Computed values

Fm-3m Cu(100) on P63mc BeO(10-10); r2SCAN+rVV10 with HSE06 band edges (remark: this method failed a lab check: a barrier's change between two metals on one substrate); n-type Schottky barrier height: 5.02 eV; p-type Schottky barrier height: 4.57 eV
Co(0001)/tetragonal zirconia-type HfO₂(101); r2SCAN+rVV10 with HSE06 band edges; n-type Schottky barrier height: 2.65 eV